{"formula": "Si0.5Ge0.5(100)-(2×1), with one Cl on each dimer atom", "case": "reaction Cl* + SiHCl3 → H* + SiCl4, 1.22 nm² cell", "xc": "ωB97M-V//r2SCAN+rVV10", "remark": "not checked against measurements; one random arrangement of the alloy", "ΔE, separated reactants → adsorbed products [eV]": -0.62, "ΔE_r for non-interacting reactants going to non-interacting products [eV]": -0.24, "product desorption energy [eV]": 0.38}